{"compound": "α-cristobalite SiO₂(101) at a single-silanol coverage of 4.9 groups/nm²", "system": "etch step (*NH)SiF2(CH3) + HCl(g) → *NH2 + SiClF2(CH3)(g) (HCl breaking the last Si-N back bond), supercell cross-section 1.63 nm²", "method": "r2SCAN+rVV10", "E_HOMO − E_vac of the slab before reaction [eV]": -7.23, "LUMO level of the slab before the etch step (E_vac = 0) [eV]": -1.21, "position of the slab's highest occupied electronic level after the step and loss of any gaseous product (vacuum level set to zero) [eV]": -6.66, "lowest unoccupied eigenvalue of the reacted slab, referenced to the vacuum level, with no gas-phase products present [eV]": -1.34}
{"compound": "bare (110) surface of GaSb", "system": "etch step *GaF + HF(g) → *GaF-F + H (on 1 Sb), where F is shared with Ga (HF splitting its H-F bond; once the site has reacted with 1 HF), supercell cross-section 1.58 nm²", "method": "r2SCAN+rVV10", "remark": "its k-points omit Γ, so the gap may be too wide", "E_HOMO − E_vac of the slab before reaction [eV]": -5.33, "LUMO level of the slab before the etch step (E_vac = 0) [eV]": -4.00}
{"compound": "H-terminated Si(110) (one H per surface Si atom)", "system": "etch step Br2(g) → Br (held as an anion, near the surface but with no covalent bond to it) + Br (on a further Si and its neighbour Si), with the surface's Si-Si parted (the first reaction of Br2 near the Si-Si chain bond of (*Si)(*SiH)2SiBr), supercell cross-section 1.25 nm²", "method": "r2SCAN+rVV10", "remark": "its k-points omit Γ, so the gap may be too wide", "E_HOMO − E_vac of the slab before reaction [eV]": -5.47, "LUMO level of the slab before the etch step (E_vac = 0) [eV]": -3.39}
{"compound": "adsorbate-free AlAs(001)-c(4×4)β", "system": "reaction H2S(g) → SH* + H* (dissociative adsorption) at the two atoms of one dimer (bare As and bare As), dimer in the middle of its block, 1.28 nm² surface cell", "method": "r2SCAN+rVV10", "remark": "its k-points omit Γ, so the gap may be too wide", "E_HOMO − E_vac of the slab before the reaction step [eV]": -5.33, "vacuum-aligned lowest empty level of the slab before the surface reaction [eV]": -4.15}
{"compound": "hydroxylated rutile SnO2(110), with 4.7 terminal OH and 4.7 bridging OH per nm²", "system": "etch step *Sn + *OH + HF(g) → *Sn-F + H2O(g) (HF turning OH into H2O), supercell cross-section 1.29 nm²", "method": "r2SCAN+rVV10", "remark": "sensitive to the slab's thickness", "E_HOMO − E_vac of the slab before reaction [eV]": -7.49, "LUMO level of the slab before the etch step (E_vac = 0) [eV]": -5.20, "position of the slab's highest occupied electronic level after the step and loss of any gaseous product (vacuum level set to zero) [eV]": -7.66, "lowest unoccupied eigenvalue of the reacted slab, referenced to the vacuum level, with no gas-phase products present [eV]": -5.39}
{"compound": "hydroxylated α-Al₂O₃(0001) surface bearing 15.3 bridging OH per nm²", "system": "reaction O-H* + In(NMe2)3 → O-In(NMe2)2* + HNMe2 (first ligand exchange), slab area 1.37 nm² per cell", "method": "r2SCAN+rVV10", "E_HOMO − E_vac of the slab before the reaction step [eV]": -5.57, "vacuum-aligned lowest empty level of the slab before the surface reaction [eV]": -0.60, "surface-normal dipole of the simulation cell at the TS minus that of the surface before reaction (positive outwards) [e Å]": -0.16}
{"compound": "H-terminated Ge(111) (one H per surface Ge atom)", "system": "etch step (*Ge)GeH2F + HCl(g) → *GeH + GeH2ClF(g) (HCl breaking the last Ge-Ge back bond), supercell cross-section 1.25 nm²", "method": "r2SCAN+rVV10", "remark": "its k-points omit Γ, so the gap may be too wide", "E_HOMO − E_vac of the slab before reaction [eV]": -4.82, "LUMO level of the slab before the etch step (E_vac = 0) [eV]": -3.34, "position of the slab's highest occupied electronic level after the step and loss of any gaseous product (vacuum level set to zero) [eV]": -4.69}
{"compound": "(2×1) Si₀.₅Ge₀.₅(100) with one fluorine atom chemisorbed on each atom of the surface dimers", "system": "etch step (*Ge)2(*GeF)SiF + F2(g) → (*Ge)(*GeF)SiF2 + *GeF (F2 breaking the Si-Ge back bond), cleavage of the 2.38 Å bond of the Si initially coordinated by F at 1.59 Å and Ge at 2.38, 2.38 and 2.46 Å, cell area 1.22 nm²", "method": "r2SCAN+rVV10", "remark": "its k-points omit Γ, so the gap may be too wide; one random arrangement of the alloy", "E_HOMO − E_vac of the slab before reaction [eV]": -7.05, "LUMO level of the slab before the etch step (E_vac = 0) [eV]": -5.64, "position of the slab's highest occupied electronic level after the step and loss of any gaseous product (vacuum level set to zero) [eV]": -7.18, "lowest unoccupied eigenvalue of the reacted slab, referenced to the vacuum level, with no gas-phase products present [eV]": -5.61}